Calculated properties

According to r²SCAN, La2CuGaAl6 (P4mm) has a wavelength (dip in reflectance) of 470 nm and a reflectance (dip in reflectance) of 55 %.